| Crystal | Space group | Case | Functional | Remark | Result |
|---|---|---|---|---|---|
| chalcopyrite cadmium silicon diarsenide | I4̄2d, #122 | +2% biaxial strain in the (100) plane | DFT-PBEsol | without LO-TO splitting | highest zone-center phonon frequency 370 cm⁻¹ |
| CsZnSb | P-6m2 | - | PET-MAD-S 1.6 (machine-learned potential) | - | shear modulus (Hill average) 18.63 GPa; Young's modulus (Hill average) 44.88 GPa; elastic constant C11 69.08 GPa; elastic constant C12 17.41 GPa; elastic constant C13 6.68 GPa; elastic constant C33 39.65 GPa |